DFT (PBEsol) run on yttrium hexaboride (YB6) (space group #221), ε_biax = +0.75% in the (111) plane finished: volume = 9.7 A^3/atom